At the DFT (r2SCAN) level, Y2Rh3Al [No. 166] shows a mean density of states in a window of roughly ±0.2 eV centred on EF of 0.423 states/eV per atom, a Drude plasma energy ħω_p averaged over directions of 4.105 eV, a basal-plane Drude plasma energy ħω_p of 3.416 eV, a Drude plasma frequency for light polarized along c of 5.216 eV, a directionally averaged resistivity–mean free path product of 16.14 10⁻¹⁶ Ω m² and a basal-plane ρλ of 21.05 10⁻¹⁶ Ω m².
According to hybrid DFT (HSE06), NiAs-type TiAs (shear strain of +1.5% between the [11-20] and [1-100] directions) has a mean density of states in a window of roughly ±0.2 eV centred on EF of 0.594 states/eV per atom and a ⟨vF⟩ of 3.117 10⁵ m/s.
According to hybrid DFT (HSE06), InAl3AsBi3 [No. 160] has a mean density of states in a window of roughly ±0.2 eV centred on EF of 0.035 states/eV per atom.
According to BEEF-vdW, TiV2 [No. 65] has a mean density of states in a window of roughly ±0.2 eV centred on EF of 1.593 states/eV per atom.